DFT results

L21 Co2TiGe; PBEsol+DMFT at 600 K with a fixed double counting; magnetic-ion contribution to the states at the poorer edge of the DMFT gap (0 if there is no gap or a wide band sets it) 0.00 %
orthorhombic Rh1 Zr5 (Cmcm), (111) slab; DFT-r2SCAN; work function Φ 3.50 eV